First-principles data

Q: What does DFT (r2SCAN) give for Co7Ir3 in Amm2?
A: The total magnetic moment per atom is 1.51 Bohr magnetons per atom.

Q: What does DFT (r2SCAN) give for a neutral S vacancy defect in NaSr3CdAsS3 in R3m (S-rich conditions)?
A: The E_f is 4.37 eV.